a-InGaZnO (In:Ga:Zn = 2:3:1), O atom (bonded to 2 Ga and 2 Zn; 3.46 Å from the defect) at an O vacancy holding one H (charge -1; as H on metal; the missing O was bonded to 1 In, 2 Ga and 1 Zn; nearest metals Zn at 1.5 Å, Ga at 1.8 Å, Ga at 2.1 Å, Zn at 2.6 Å and In at 3.6 Å) / LAK on r2SCAN geometries (remark: such values missed their lab check; a learned potential made the glass; metals trap two of the electrons, and in HSE06 such forms are almost never as stable as charge +1) / ¹⁷O QCC (C_Q) -3.14 MHz
reduced-density amorphous InGaZnO4 (ρ = 5.24 g cm⁻³), O atom (bonded to 1 In and 2 Zn at 1.88 to 2.03 Å), defect-free quenched configuration #7 / DFT-r2SCAN (remark: such values missed their lab check; a learned potential made the glass) / ¹⁷O QCC (C_Q) 5.26 MHz / asymmetry ηQ of the quadrupole coupling tensor 0.63
SiOCH model surface of methylated a-SiO2 (2.8 Si-CH3/nm², 1.4 OH/nm²), reaction AcOH → OAc* + H* (by O-H scission, opening one of the surface's Si-O bonds; AcOH = acetic acid), at a gas pressure of 10 Pa, in a 1.45 nm² simulation cell / transition-state theory on r2SCAN+rVV10 (remark: this method missed its lab check on sticking probabilities; a lower, reacted state exists; one patch of a glass that a learned potential made; the product can fall back, so it assumes a further step that takes 1 s; the slab may have a lower form; with estimated vibrations) / log10 of the net turnover frequency in s⁻¹ at 150 °C, neglecting competing reactions -13.8 / log10 of the net turnover frequency in s⁻¹ at 250 °C, neglecting competing reactions -13.9 / log10 of the net turnover frequency in s⁻¹ at 350 °C, neglecting competing reactions -14.0 / log10 of the net turnover frequency in s⁻¹ at 450 °C, neglecting competing reactions -14.0
H-terminated Si(110) (apart from the reaction site), band of the rock of GeH3 bonded to Ge (2 modes per cell) at the reacting site before the step GeH3* → GeH* + H2(g) (at two bonded surface atoms (Ge-GeH3 and Ge-H)), 1.3 nm² supercell / rev-vdW-DF2 / mean harmonic wavenumber weighted by IR intensity 447 cm-1